Simulation summary

DFT (r2SCAN) run on PrNi4B(0001) surface (P6/mmm), outermost layer PrNi2, subsurface 3 Ni finished: E_vac − EF = 3.61 eV
r2SCAN with HSE06 band edges run on Ca2SiB2O7 (P-421m), O vacancy, site 8f at 0.08 0.18 0.81, in the growth that favours it most (remark: further charges may be stable) finished: formation energy at the VBM for charge state +2 = -5.50 eV, formation energy at the VBM for charge state +1 = -1.40 eV, formation energy at the VBM for charge state 0 = 1.66 eV, formation energy at the VBM for charge state -1 = 7.84 eV, formation energy at the VBM for charge state -2 = 14.36 eV
r2SCAN+rVV10 with HSE06 band edges run on BiIn2GaS6 (P2_1/m), Bi vacancy, in the growth that favours it most finished: formation energy at the VBM for charge state +3 = -0.38 eV, formation energy at the VBM for charge state +2 = -0.15 eV, formation energy at the VBM for charge state +1 = 0.24 eV, formation energy at the VBM for charge state -1 = 3.11 eV, formation energy at the VBM for charge state -2 = 4.83 eV, formation energy at the VBM for charge state -3 = 5.99 eV
DFT (r2SCAN) run on FeNi2Rh(111) surface (P4/mmm), outermost layer FeNi2Rh, subsurface FeNi2Rh finished: E_vac − EF = 4.80 eV
DFT (r2SCAN) run on Zr6Pb2O(101) surface (P4/mnc), outermost layer O, subsurface Zr and, on the other side, outermost layer Zr, subsurface ZrPb finished: average surface energy of the two slab faces = 1.24 J/m^2, mean direction-averaged surface stress (tensile positive) = 0.9 N/m
r2SCAN+rVV10 with HSE06 band edges run on Sc3In3ZrSe8 (R-3m), Sc-site Mg, in the growth that favours it most finished: E_form (EF at midgap) = 0.08 eV
hybrid DFT (HSE06) run on Si, Se substitutional neighboring O at an interstitial site (remark: shallow levels aren't counted) finished: q_max (most positive stable charge) = 2 e, minimum stable defect charge q = 0 e
r2SCAN with HSE06 band edges run on CuPdSbS3 (P212121), Pd on Cu's site finished: PL FWHM (300 K, hole capture, initial charge -1) = 0.19 eV
hybrid DFT (HSE06) run on ordered ZnSiAs1.5P0.5 (C2), P-site O finished: (+/−) transition level above the valence band = 1.18 eV, (+/−) transition level below the conduction band = 0.61 eV
DFT (r2SCAN) run on Zr5Pb3S (P6_3/mcm), dilute solid solution of indium (remark: it replaces Pb; with a chemical potential of -1.05 eV for the replaced atom) finished: solution enthalpy referenced to the pure solute element = -1.20 eV
DD-RSH-CAM run on B3 BeTe, native Be interstitial finished: (2+/+) double donor level above the valence band = 1.38 eV, (2+/+) double donor level below the conduction band = 1.56 eV, (+/0) donor level above the valence band = 1.92 eV, donor ionization energy (+/0) = 1.02 eV, (0/2−) transition level above the valence band = 2.11 eV, (0/2−) transition level below the conduction band = 0.83 eV
DFT (r2SCAN) run on beta-Ga2O3 (C2/m), Sn on Ga's site next to interstitial O (remark: Sn_Ga–O_i(+1) is lower with its parts further apart) finished: (2+/+) double donor level above the valence band = 0.28 eV, (+/−) transition level above the valence band = 1.68 eV
r2SCAN+rVV10 run on Cu2ZrTe3 (C2/m), neutral Zr vacancy, Zr-rich finished: formation enthalpy = 4.40 eV
hybrid DFT (HSE06) run on C4H12CaO10(010) surface (P-1), outermost layer H, subsurface H and H, from the bulk band edges finished: IP = 6.48 eV
DFT (r2SCAN) run on ordered Ga0.75Al0.25P(102) surface (I-42m), outermost layer Ga3AlP4, subsurface Ga3AlP4 finished: perpendicular relaxation of the outermost phosphorus atoms away from the slab's central plane = 0.19 angstrom, perpendicular relaxation of the outermost gallium atoms away from the slab's central plane = -0.42 angstrom, perpendicular relaxation of the outermost aluminum atoms away from the slab's central plane = -0.41 angstrom
r2SCAN with HSE06 band edges run on hexagonal YInO3 (P6_3cm), In-site Mg finished: no. of unpaired electrons for defect charge +1 = 0.00, no. of unpaired electrons for defect charge 0 = 1, no. of unpaired electrons for defect charge -1 = 0.00
DFT (r2SCAN) run on Zr3CuO (Cmcm), dilute solid solution of cobalt (remark: it replaces Cu; with a chemical potential of -0.34 eV for the replaced atom) finished: solution enthalpy referenced to the pure solute element = -0.58 eV
r2SCAN+rVV10 run on NaCl-type NdBi(100) surface, outermost layer NdBi, subsurface NdBi finished: perpendicular relaxation of the outermost neodymium atoms away from the slab's central plane = -0.12 angstrom, perpendicular relaxation of the outermost bismuth atoms away from the slab's central plane = 0.10 angstrom
DFT (r2SCAN) run on HfTi2Ni4Sb4(001) surface (I-42m), outermost layer HfSb2, subsurface 2 Ni finished: E_vac − EF = 4.26 eV
DFT (r2SCAN) run on Ir2S3(001) surface (Pbcn), outermost layer half a layer of S, subsurface S and Ir finished: perpendicular relaxation of the outermost sulfur atoms away from the slab's central plane = -0.16 angstrom
r2SCAN with HSE06 band edges run on In2Ge2O7 (Fd-3m), Al on Ge's site, in the growth that favours it most finished: E_form (EF at midgap) = 1.22 eV
DFT (r2SCAN) run on weberite-type Y3TaO7 (C222_1), neutral Y vacancy, site 8c at 0.23 0.27 0.26, Y-rich finished: formation enthalpy = 12.57 eV
r2SCAN+rVV10 run on Y4AsTe2Se (P2/m), (001) surface, ending in half a plane of Te over 2 Y finished: mean of the two principal surface stresses (tension positive) = 1.3 N/m
hybrid DFT (HSE06) run on BaNi2(PO4)2 (R-3), (01-15) surface, ending in O over O, from the bulk band edges finished: EA = 2.89 eV
DFT (r2SCAN) run on antiperovskite Mn3CuN (Pm-3m), dilute O solute on N's site (remark: with a chemical potential of -1.2 eV for the replaced atom) finished: solution enthalpy referenced to the pure solute element = -2.44 eV
DFT (r2SCAN) run on Y3Ag4Sn4(121) surface (Immm), outermost layer Ag, subsurface Sn finished: perpendicular relaxation of the outermost silver atoms away from the slab's central plane = -0.23 angstrom
r2SCAN+rVV10 with HSE06 band edges run on CsErCdTe3 (Cmcm), F on Te's site, site 8f at 0 0.38 0.54 (remark: further charges may be stable) finished: ZPL position for hole capture by a center of charge -1 = 1.24 eV, reorganisation energy λ for hole capture by a centre of charge -1 = 0.72 eV, mean phonon energy ħω for hole capture at q = -1 = 15 meV, Huang–Rhys factor (lower bound) for hole capture in the -1 charge state = 47.4, classical energy barrier for hole capture by multiphonon emission at charge -1 = 0.09 eV, emission peak energy for radiative hole capture in charge state -1 = 0.51 eV
DFT (r2SCAN) run on Ag0.233Cu0.767AlO2 (R-3m), random alloy finished: ⟨dNN(Ag–O)⟩ = 2.03 angstrom, ⟨dNN(Cu–O)⟩ = 1.89 angstrom
r2SCAN+U+rVV10 run on CoSeO4·5H2O(01-1) surface (P-1), outermost layer H (out of OH3), subsurface H (out of OH), O, half a layer of O, H, H, half a layer of O, O (out of OH), SeH, OH2 (out of OH3) and H, from the bulk band edges finished: EA = 2.90 eV
DFT (r2SCAN) run on Zn2SnSiAs4 (I-4), (001) surface, ending in half a plane of As over ZnSn, from the bulk band edges finished: EA = 4.15 eV
r2SCAN+rVV10 with HSE06 band edges run on LaSb3Te6 (P2_1/m), Te antisite on the Sb site, site 2e at 0.95 0.25 0.69 finished: (+/0) donor level above the valence band = 0.46 eV, donor ionization energy (+/0) = 0.37 eV, acceptor ionization energy (0/−) = 0.48 eV, (0/−) acceptor level below the conduction band = 0.36 eV
DFT (r2SCAN) run on AlTaO4 (C2/m) finished: enthalpy of formation = -3.20 eV/atom